## amorphous SiO2 with 4.1 OH/nm², reaction O-H* + Ru(EtCp)2 → O-Ru(EtCp)* + EtCpH (Ru(EtCp)2 = bis(ethylcyclopentadienyl)ruthenium) at a full inhibitor layer of (3-aminopropyl)triethoxysilane (bound by APTES + H* → SiC7H18NO2* + C2H6O; 1.4 per nm²), 1.45 nm² supercell
r²SCAN+rVV10 results
remark: an unconfirmed saddle; one patch of a glass that a learned potential made; the slab has a lower form
r‡(H–C) for the reacting atoms: 1.17 Å
r‡(Ru–O) for the reacting atoms: 2.77 Å
r‡(O–H) for the reacting atoms: 1.63 Å
smallest of 5 reacting Ru–C interatomic distances at the saddle point: 2.17 Å
reacting ruthenium–carbon distance at the transition state, longest of 5: 2.42 Å

## amorphous Si3N4 with 4.3 NH2 and 4.3 NH per nm², reaction N-H* + RuCp2 → N-Ru(C5H5)* + CpH (RuCp2 = bis(cyclopentadienyl)ruthenium) at a full inhibitor layer of butanal (bound by butanal → C4H8O*; 0.9 per nm²), 1.16 nm² cell
r²SCAN+rVV10 results
remark: one patch of a glass that a learned potential made; the slab has a lower form
r‡(H–C) for the reacting atoms: 1.28 Å
r‡(Ru–N) for the reacting atoms: 2.15 Å
r‡(N–H) for the reacting atoms: 1.42 Å
smallest of 5 reacting Ru–C interatomic distances at the saddle point: 2.16 Å
reacting ruthenium–carbon distance at the transition state, longest of 5: 2.96 Å